DFT results

Calculations on Mg6Pd8SbAs [P2/m] with PET-OMAD-S (machine-learned potential) yield a speed of sound (shear waves, polycrystal) of 1.873 km s⁻¹ and a Θ$_{D}$ (elastic) of 251.0 K.